Calculated properties

interstitial O at the Σ9 (221)[1-10] symmetric tilt grain boundary in CsCl-type RuAl, one solute atom per 0.80 nm² | DFT (PBEsol) (remark: not checked against measurements) | solute-induced change in the work of separation per solute atom in the Rice-Wang model, solute staying where cleavage leaves it (negative = embrittling): -0.70 eV
bare non-crystalline InGaZnO₄, Si atom (in H8NSi3; bonded to 3 H and N; Si-N 1.80 Å) of reacted trisilylamine (split into H8NSi3 (on O and Zn) and H (on Ga)), at a coverage of 0.86/nm² | r²SCAN ΔSCF on r²SCAN+rVV10 geometries (remark: its lab check passed, but had no case like this; one small patch, and a learned potential made the glass; other products may be lower) | Si 2p3/2 XPS peak position on a binding-energy scale zeroed at the adsorbate-free surface's vacuum level and calibrated with one measured line: 107.37 eV
LiTaO3 in R3c, LiNbO3-type structure, in shear on (11-20) along [1-100], other stresses relaxed | RPBE (remark: not checked against measurements; in r2SCAN an instability sets in before the peak) | engineering shear strain at peak shear stress: 13 %
aqueous [Sn(H2PO4)(H2O)4]⁺, roughly square pyramidal, singlet, ligand bound by 1 phosphoryl O, protonated at phosphoryl O ×2; ligand, in any protonation state: phosphate | B3LYP-D4/C-PCM with no outer waters | oxygen–hydrogen bond length for the most positive hydrogen: 0.973 Å | ZPE: 352.3 kJ mol⁻¹ | number of atoms coordinated to Sn: 5
amorphous In-Ga-Zn-O (In:Ga:Zn = 4:2:3), O atom (bonded to 3 In and 1 Zn; 3.63 Å from the defect) at an O vacancy holding one H (charge -1; as H on metal; the missing O was bonded to 1 In, 1 Ga and 2 Zn; nearest metals In at 1.4 Å, In at 2.1 Å, In at 2.1 Å, Zn at 3.0 Å and Ga at 3.4 Å) | r2SCAN meta-GGA (remark: such values missed their lab check; a learned potential made the glass; metals trap two of the electrons, and in HSE06 such forms are almost never as stable as charge +1) | ¹⁷O quadrupole coupling constant (C_Q): -2.39 MHz | asymmetry ηQ of the quadrupole coupling tensor: 0.47
bare Cu(111) surface, reaction [C4H9S]* + AlMe2(OiPr) → Me* + [C4H9S]AlMe(OiPr) (AlMe2(OiPr) = isopropoxodimethylaluminium) at a full inhibitor layer of butanethiol (bound by BuSH → C4H9S* + ½ H2; 6.1 per nm²), less one molecule per cell,, 1.48 nm² surface unit cell, gas-phase pressure of 10 Pa | transition-state theory on r²SCAN+rVV10 (remark: not checked against measurements; an unconfirmed saddle; the separated products may be too high; with estimated vibrations) | log10 of the net rate per site in s⁻¹ at 150 °C, ignoring competing reactions: -7.1 | log10 of the net rate per site in s⁻¹ at 250 °C, ignoring competing reactions: -4.9 | log10 of the net rate per site in s⁻¹ at 350 °C, ignoring competing reactions: -3.4
amorphous In-Ga-Zn-O (In:Ga:Zn = 2:1:3), Zn atom (bonded to 4 O and 1 H; to 4 O without the defect; 2.04 Å from the defect) at an O vacancy holding two H (charge 0; as two H on metals; the missing O was bonded to 1 In and 2 Zn; nearest metals Zn at 2.2 Å, In at 2.2 Å, Zn at 2.4 Å, In at 2.9 Å and Zn at 3.2 Å) | r2SCAN meta-GGA (remark: such values missed their lab check; a learned potential made the glass; the sign means little, as η is near 1) | ⁶⁷Zn C_Q: 15.7 MHz | asymmetry ηQ of the quadrupole coupling tensor: 0.97
amorphous HfO₂ with 6.7 OH/nm², reaction HfCl4 → HfCl3* + Cl* at a full inhibitor layer of aniline (bound by aniline + OH* → C6H6N* + H2O; 4.2 per nm²), 1.19 nm² surface unit cell, gas-phase pressure of 10 Pa | transition-state theory on r²SCAN+rVV10 (remark: not checked against measurements; an unconfirmed saddle; one patch of a glass that a learned potential made; other bonds change too; with estimated vibrations) | log10 of the frequency factor for reaction of the adsorbed molecule in s⁻¹ at 250 °C: 13.5 | log10 of the forward rate constant from the adsorbed state (s⁻¹) at 250 °C: -6.5
layered hexagonal GaN alloyed with B (4.17% of the cation sublattice), flat layers imposed, in-plane lattice fixed to that of wurtzite (0001) at +2% biaxial strain, one Ga₄₆B₂N₄₈ special quasirandom structure | r²SCAN+rVV10 (remark: not checked against measurements) | ΔE relative to the wurtzite film: 456.8 meV per formula unit
CdHf₂ in I4/mmm, tetragonal, DFT-r2SCAN optimised crystal structure | r²SCAN+SOC + Boltzmann transport with a constant mean free path (remark: the same calculation in r2SCAN missed its lab check) | 295 K Hall concentration (unsigned, from the mean Hall coefficient): 1.22 ×10²² cm⁻³ | Hall mobility per nm of mean free path at 295 K: 2.92 cm²/(V s)
amorphous In-Ga-Zn-O (In:Ga:Zn = 2:2:1), Ga atom (bonded to 4 O at 1.81 to 1.89 Å), quenched, defect-free, sample ID 4 | r²SCAN with semicore states (remark: such values missed their lab check; a learned potential made the glass) | NQCC C_Q for Ga-71: 20.4 MHz
bare Ru(0001), reaction SiMe3(NHSiMe3) → SiMe3* + NHSiMe3* (SiMe3(NHSiMe3) = hexamethyldisilazane), 1.01 nm² cell, gas at 10 Pa | transition-state theory on optB88-vdW//r²SCAN+rVV10 (remark: r2SCAN+rVV10 missed its lab check on sticking probabilities; crowded by its periodic images; from a constrained structure, not a true saddle; the product can fall back, so it assumes a further step that takes 1 s; with estimated vibrations) | log10 of the net rate per site in s⁻¹ at 150 °C, ignoring competing reactions: 2.2 | log10 of the net rate per site in s⁻¹ at 250 °C, ignoring competing reactions: 0.2 | log10 of the net rate per site in s⁻¹ at 350 °C, ignoring competing reactions: -2.2 | log10 of the net rate per site in s⁻¹ at 450 °C, ignoring competing reactions: -3.9
HF adsorbed on Ir(211) with an F precoverage of 14.6 nm⁻², cell cross-section 1.09 nm^2 | r²SCAN+rVV10//rev-vdW-DF2 (remark: the same calculation in rev-vdW-DF2 missed its lab check on clean surfaces; an adsorbed state may be short-lived; the layer has a lower arrangement that the search missed) | chemisorption or physisorption energy (negative if bound): -0.31 eV | change in adsorption energy relative to the clean surface (positive = weaker binding): 0.08 eV
a single Ru adatom on Zn(0001) | DFT (PBEsol) (remark: the same calculation in r2SCAN+rVV10 missed its lab check on barriers; the adatom is partly embedded, or the surface buckles under it) | adatom migration barrier for hopping in the most favorable direction: 0.803 eV
α-quartz SiO2 in P3221, Al on Si's site next to Al on Si's site, charge -1, spin 1/2, about C1 symmetry, nucleus: Si with 4 O at 1.58 to 1.62 Å, 3.47 Å from the atom with the most spin | PBEsol on HSE06 geometries (remark: the isotropic part lacks core polarization) | ²⁹Si Fermi contact term: 1.64 MHz | anisotropic HF interaction constant b for ²⁹Si (defined by A∥ = a + 2b): -0.30 MHz
anion dissociation (MoCl₃Br⁻ → MoCl₂Br + Cl⁻, gas phase) | ωB97M-V//ωB97X-D3(BJ) (remark: not checked against measurements) | ΔE of dissociation at 0 K: 2.69 eV